Calculations on the WSi₂(112) surface reaction Si₃H₈* → SiH₃SiHSiH₃* + H* (tetragonal structure, Si-terminated slab, 9.6 at./nm² of preadsorbed Si) (slab area 1.24 × 10⁻¹⁴ cm² per cell) with harmonic transition-state theory on rev-vdW-DF2 (remark: this method missed its lab check on clean surfaces' barriers; the surface itself rearranges) yield a log10 of the backward rate constant in s⁻¹ (300 °C, per site at unit coverages) of 2.2.